First-principles data

Y2AlSi2 [Immm] / r2SCAN meta-GGA / Tc (μ* = 0.10): 0.87 K / Tc (μ* = 0.16): 0.00 K